bare bixbyite Y2O3(111), reaction Y* + 3 HCl(g) + 2 THF(g) → Y vacancy holding 3 H + YCl3(THF)2(g) at a top Y atom (originally bonded to 5 O), 1.94 nm² cell
functional: HSE06-D3(BJ)//r²SCAN+rVV10
remark: not checked against measurements
overall ΔE per removed atom: -2.88 eV

periodic bulk crystal of ZnF₂ (P42/mnm), etch reaction ZnF2(s) + H2O(g) → ZnF(OH)(g) + HF(g)
functional: ωB97M-V//r²SCAN+rVV10
remark: only r2SCAN+rVV10 has a lab check's verdict
overall ΔE per removed atom: 3.02 eV

NiCl2(10-14) with one added NiCl2 unit, reaction Ni* + 2 Cl* + 2 CH3OH(g) → Ni(OCH3)2(g) + 2 HCl(g) at the added Ni atom (originally bonded to 4 Cl), 1.44 nm² cell
functional: RPBE//r²SCAN+rVV10
remark: r2SCAN+rVV10 missed its lab check on which materials etch; its electronic state is in doubt
overall ΔE per removed atom: 1.49 eV

surface site with coordination number 5 on α-AlF₃(011̄2), reaction Al* + 3 F* + 2 H2O(g) → Al vacancy + AlF(OH)2(g) + 2 HF(g) at a top Al atom (originally bonded to 5 F), 1.92 nm² cell
functional: RPBE//r²SCAN+rVV10
remark: r2SCAN+rVV10 missed its lab check on which materials etch
overall ΔE per removed atom: 4.19 eV